YZnGe [P6$_3$/mmc] by r2SCAN → unscreened free-carrier plasma energy ħω_p 2.69 eV, minimum principal-axis bare plasma energy ħω_p,min 2.12 eV, lowest plasmon energy ħω_pl 14.75 eV, fraction of incident sunlight absorbed by an opaque specimen 49 %, light transmittance τ$_v$ of a 10 nm layer 21 %, spectral width of the indefinite-permittivity range 0.06 eV
Cu$_6$CrO$_8$ [Fm-3m] by HSE06 → computed minimum direct band gap 2.01 eV
Tl2PdBrCl3 [Amm2] by r2SCAN+rVV10 → elastic constant C$_{11}$ 28.9 GPa, elastic constant C$_{12}$ 15.8 GPa, elastic constant C$_{13}$ 15.2 GPa, elastic constant C$_{22}$ 31.2 GPa, elastic constant C$_{23}$ 12.7 GPa, elastic constant C$_{33}$ 26.3 GPa
LiBaAlAs2 [C2/m] by r2SCAN → mean Bader atomic volume of lithium 3.5 Å³, mean Bader atomic volume of barium 28.6 Å³, mean Bader atomic volume of aluminum 8.3 Å³, mean Bader atomic volume of arsenic 40.3 Å³
Sc4HfAu5 [P4/mmm] by r2SCAN → plasma frequency 5.34 eV, root mean square (RMS) electron velocity on the Fermi surface 5.80 ×10⁵ m/s, ρ$_0$ × λ 10.5 ×10⁻¹⁶ Ω m², minimum plasma frequency 5.16 eV, ħω_p (max) 5.42 eV, product of bulk resistivity and mean free path (ρ$_{0λ}$) along the optimal axis 9.85 ×10⁻¹⁶ Ω m²
FePd$_4$Au [Pmmm] by r2SCAN → size of the spin moment per iron atom with spin-orbit interaction included 3.51 μ_B, total spin moment (SOC included) 4.24 μB per formula unit
HfVGa [I4/mmm] by r2SCAN (remark: With all its spins parallel, the crystal lies 44 meV per spin above this order in r2SCAN, which is far less than in the model. So its spins don't follow the model, and none of these values can be relied on) → mean local plus induced spin moment per V atom 1.5 μ_B
Ba$_5$Te$_4$I [Immm] by r2SCAN+rVV10 → formation enthalpy -2.03 eV/atom
SrGe [Cmcm] by r2SCAN → N(E$_F$) 0.37 per eV per atom
C$_{22}$H$_{24}$Cl$_2$N$_2$O$_4$ [P-1] by r2SCAN+rVV10 → H–N nearest-neighbor distance 1.05 angstrom, C–H nearest-neighbor distance 1.08 angstrom, C–O nearest-neighbor distance 1.24 angstrom, C–N nearest-neighbor distance 1.35 angstrom, shortest C–C distance 1.38 angstrom, C–Cl nearest-neighbor distance 1.74 angstrom
La4Al [C2/m] by r2SCAN → formation enthalpy -0.16 eV/atom
TlAgCa2Cl6 [R3] by r2SCAN+SOC → r²SCAN bandgap including SOC 3.98 eV